Calculations on Zn0.0625Cd0.9375Se/MgSe on GaSb(001) with HSE06 + SOC yield a conduction band offset (MgSe relative to Zn0.0625Cd0.9375Se) of 1.23 eV, a valence band offset (Zn0.0625Cd0.9375Se relative to MgSe) of 0.726 eV, a theoretical band gap Eg of Zn0.0625Cd0.9375Se of 1.40 eV and a theoretical band gap Eg of MgSe of 3.36 eV. Calculations on a GaSb/InAs heterostructure, (110) orientation, at the in-plane lattice constant of GaSb with HSE06 + SOC yield a conduction band offset (InAs relative to GaSb) of -0.931 eV, a valence band offset (GaSb relative to InAs) of 0.591 eV, a theoretical band gap Eg of GaSb of 0.593 eV and a theoretical band gap Eg of InAs of 0.253 eV. Experiment gives the interface of GaSb with InAs a valence band offset of 0.51 eV (in size). Experiment gives the interface of InAs with GaSb a conduction band offset of 0.88 eV (GaSb's edge is the higher, 300 K).